Simulation summary

Formula, Symmetry, Case, Functional, Remark, Surface energy [J m⁻²]
ScCuGa5 (111) surface, P4/mmm, -, DFT (r2SCAN), -, 0.81
PdPt3, I4/mmm, (112) surface, DFT (r2SCAN), -, 1.66
Ag3Sb4Te8, P2/m, (111) surface, r2SCAN+rVV10, perhaps lowered by a distortion, 0.17
Nb6Si5 (141) surface, Ibam, -, DFT (r2SCAN), -, 2.20
Sc2Ge (100) surface, Pnma, -, r2SCAN+rVV10, -, 1.63
Y3Pd2 (10-11) surface, R-3, -, r2SCAN+rVV10, -, 1.21
Cu2Ga2TeSe3 (11-1) surface, C2, -, DFT (r2SCAN), -, 0.39
olivine lithium manganese arsenate (121) surface, -, -, r2SCAN+U, -, 0.81
LiCu7Ga8O16, P1, (-122) surface, DFT (r2SCAN), -, 0.98
MnFeGe, P-3m1, (10-12) surface, DFT (r2SCAN), -, 1.30
BaAuSn3 (100) surface, I4mm, -, DFT (LDA), -, 0.65
α-silver aluminium oxide (01-12) surface, -, -, DFT (r2SCAN), -, 0.99